Computed values

| formula | symmetry | case | method | remark | ⁷³Ge A-tensor principal component with the smallest absolute value [MHz] | ⁷³Ge principal hyperfine coupling constant of intermediate magnitude [MHz] | principal ⁷³Ge HFCC of greatest magnitude [MHz] |
|---|---|---|---|---|---|---|---|
| rutile GeO2 | P42/mnm | N substituting for O, charge 0, spin 1/2, about C2v symmetry, nucleus: Ge with 5 O at 1.88 to 1.89 Å and 1 N at 1.93 Å, 1.93 Å from the atom with the most spin | HSE06 hybrid DFT | the isotropic part lacks core polarization | 14.6 | 14.7 | 16.0 |
| diamond-cubic Ge | Fd-3m | vacancy of Ge next to a vacancy of Ge, at the measured lattice, charge -3, spin 1/2, about C1 symmetry, nucleus: Ge with 3 Ge at 2.50 to 2.52 Å, 5.36 Å from the atom with the most spin | HSE06 hybrid DFT | probably depends on the cell's size; sensitive to the k-mesh; the isotropic part lacks core polarization | -48.6 | -49.0 | -51.5 |
| alpha-Al2O3 | R-3c | Ge substituting for Al, charge 0, spin 1/2, about C3 symmetry, nucleus: Ge with 6 O at 1.97 to 2.12 Å, part of the defect and with the most spin | HSE06 hybrid DFT | this charge is never the stable one; the isotropic part lacks core polarization | -1635 | -1635 | -1637 |
| α-quartz O2Si | - | Ge substituting for Si, charge -1, spin 1/2, about C1 symmetry, nucleus: Ge with 4 O at 1.80 to 1.92 Å, part of the defect and with the most spin | HSE06 hybrid DFT | a lower, rearranged state exists; the isotropic part lacks core polarization | -752 | -756 | -790 |
| zinc blende GeSi | - | complex of a vacant Ge site and a vacant Si site, an ordered alloy, charge +1, spin 1/2, about Cs symmetry, nucleus: Ge with 3 Si at 2.38 to 2.40 Å, 6.11 Å from the atom with the most spin | HSE06 hybrid DFT | the isotropic part lacks core polarization | -42.3 | -42.3 | -70.6 |
| Si | - | complex of a substitutional Ge dopant and a C interstitial, charge -1, spin 1/2, about Cs symmetry, nucleus: Ge with 4 Si at 2.41 to 2.47 Å, part of the defect, 3.97 Å from the atom with the most spin | HSE06 hybrid DFT | the isotropic part lacks core polarization | -0.04 | -0.07 | 0.08 |